FeRuSr4O8 (Cmmm, #65), neutral O self-interstitial, pure-element reservoirs, 28-atom supercell by LDA (remark: doubtful: it includes the strain energy of another functional's geometry) => formation energy -0.24 eV